* N2H4 on α-cristobalite SiO2(101) with 4.9 single silanols per nm², associative (non-dissociative) adsorption at 0.61 nm⁻²: r2SCAN+rVV10 (remark: this method missed its lab check) adsorption energy E_ads (negative = exothermic) -0.93 eV
* tricarbonyl(1,3-cyclohexadiene)ruthenium adsorbed on Si(100)-(2×1), with one OH and one H on each dimer, and every OH on the same side of the row, associative (non-dissociative) adsorption at 0.85 nm⁻²: RPBE-D3//r2SCAN+rVV10 (remark: not checked against measurements) adsorption energy E_ads (negative = exothermic) -0.59 eV
* EtSH adsorbed on bare α-Al2O3(0001), associative (non-dissociative) adsorption at 0.73 nm⁻²: ωB97M-V//r2SCAN+rVV10 (remark: not checked against measurements) adsorption energy E_ads (negative = exothermic) -1.39 eV
* O2 adsorbed on hydroxylated monoclinic HfO2(-111), with 2.3 terminal OH, 2.3 bridging OH and 2.3 H2O per nm², coverage 0.76 per nm², intact: r2SCAN+rVV10 (remark: not checked against measurements) adsorption energy E_ads (negative = exothermic) -0.24 eV